Si2O3S [Ima2] was studied in r²SCAN+rVV10, where its density equals 2.16 g/cm³, its energy above competing phases equals 46 meV/atom and its cohesive energy equals 5.98 eV/atom.
Measurements on Ca2RuH6 (Fm-3m) find a density of 3.32 g/cm³ (fluorite-type metal lattice). Ca2RuH6 [Fm-3m] was studied in r²SCAN+rVV10, where its density equals 3.40 g/cm³, its energy above competing phases equals -257 meV/atom and its cohesive energy equals 3.52 eV/atom.
Within VASP (r²SCAN) with the Fermi model, 60 nm of Si with 4×10²⁰ cm⁻³ As on 5×10¹⁸ cm⁻³ B, after 5 s at 1150 °C with 3 times the interstitials is found to have a drive-in of 68.6 nm, a sheet resistance of 84.7 Ω/sq, a slope at the junction of 10.9 nm/decade and an active dopant at the surface of 16.5 10¹⁹ cm⁻³.
Within DFT (r2SCAN), K3W2Co4As6 [I4/mmm] is found to have an energy above competing phases of 20 meV/atom and a states at Fermi level of 0.25 per eV per atom.